Compound & Case & Method & Remark & Result \\
\hline
Ge(111) with a full top-site Cl termination (one Cl per top Ge atom) after adsorbing 9.6 Cl per nm² & reaction Cl(g) → Cl(surface), 1.25 nm² cell & HSE06//r²SCAN+rVV10 & r2SCAN+rVV10 missed its lab check on metals; a rebuilt layer, which a real surface needn't reach & mean reaction energy (from zero up to this coverage) -2.34 eV \\
initially clean anatase TiO2(001) after substitution of 7.0 O atoms per nm², each by 2 F & reaction O(surface) + 2 HF(g) → 2 F(surface) + H2O(g), 1.28 nm² cell & (RPA+rSE)@PBEsol//r²SCAN+rVV10 & not checked against measurements; rSE may overbind here; the starting surface has a lower form & mean reaction energy (from zero up to this coverage) -1.93 eV \\
I-covered TiN(100) at a coverage of 5.6 I atoms/nm², starting from the clean surface & reaction HI(g) → I(surface) + 1/2 H2(g), 0.71 nm² cell & r²SCAN+rVV10 & not checked against measurements & mean reaction energy (from zero up to this coverage) -1.78 eV \\
initially bare rutile SnO2(110), after replacing 4.7 O per nm² by 2 Br each & reaction O(surface) + Br2(g) → 2 Br(surface) + 1/2 O2(g), 1.29 nm² cell & r²SCAN+rVV10 & not checked against measurements; sensitive to the slab's thickness & mean reaction energy (from zero up to this coverage) -0.15 eV \\
H-terminated 4H-SiC(0001) (one H per top Si) with 9.2 H per nm² replaced by I & reaction H(surface) + 1/2 I2(g) → I(surface) + 1/2 H2(g), 0.98 nm² cell & RPBE//r²SCAN+rVV10 & r2SCAN+rVV10 missed its lab check on metals; a rebuilt layer, which a real surface needn't reach; on the hexagonally stacked one of this polytype's two terraces & mean reaction energy (from zero up to this coverage) 0.48 eV \\
F-modified GaN(0001) surface (3 F per 4 top Ga) after exchanging 2.9 N per nm² for 3 F each & reaction N(surface) + 3 HF(g) → 3 F(surface) + NH3(g), 1.05 nm² cell & rev-vdW-DF2//r²SCAN+rVV10 & not checked against measurements; a rebuilt layer, which a real surface needn't reach; the polar slab has an unscreened field & mean reaction energy (from zero up to this coverage) -2.39 eV; mean reaction energy (from 1.9 per nm² up to this coverage) -2.51 eV \\
initially clean Ag(111) after adsorption of 6.9 N atoms per nm² & reaction N(g) → N(surface), 0.86 nm² cell & r²SCAN+rVV10 & this method missed its lab check; a rebuilt layer, which a real surface needn't reach & mean reaction energy (from zero up to this coverage) -2.36 eV \\
initially bare Al(100), after adsorbing 3.1 I per nm² & reaction 1/2 I2(g) → I(surface), 1.27 nm² cell & r²SCAN+rVV10 & this method missed its lab check; a rebuilt layer, which a real surface needn't reach & mean reaction energy (from zero up to this coverage) -1.58 eV; mean reaction energy (from 0.8 per nm² up to this coverage) -1.62 eV \\
initially clean (100) surface of VN after 6.0 N per nm² have each been replaced by 3 Cl & reaction N(surface) + 3/2 Cl2(g) → 3 Cl(surface) + 1/2 N2(g), 0.67 nm² cell & rev-vdW-DF2//r²SCAN+rVV10 & not checked against measurements; a rebuilt layer, which a real surface needn't reach; its electronic state is in doubt & mean reaction energy (from zero up to this coverage) -3.14 eV \\
Cl-covered GaAs(110) at a coverage of 11.8 Cl atoms/nm², starting from the clean surface & reaction HCl(g) → Cl(surface) + 1/2 H2(g), 1.35 nm² cell & HSE06//r²SCAN+rVV10 & r2SCAN+rVV10 missed its lab check on metals; a rebuilt layer, which a real surface needn't reach & mean reaction energy (from zero up to this coverage) -0.49 eV \\
originally adsorbate-free NiSi(010) (space group setting Pnma, shortest cell edge b) after an uptake of 14.2 Br atoms/nm² & reaction 1/2 Br2(g) → Br(surface), 1.13 nm² cell & RPBE//r²SCAN+rVV10 & not checked against measurements; a rebuilt layer, which a real surface needn't reach; the starting surface has a lower form & mean reaction energy (from 10.6 per nm² up to this coverage) -0.34 eV \\
tetragonal SrTiO3(001) with SrO termination, initially bare, after exchange of 5.0 O/nm², each for 2 Br & reaction O(surface) + Br2(g) → 2 Br(surface) + 1/2 O2(g), 1.21 nm² cell & HSE06//r²SCAN+rVV10 & not checked against measurements; a rebuilt layer, which a real surface needn't reach & mean reaction energy (from zero up to this coverage) -0.86 eV \\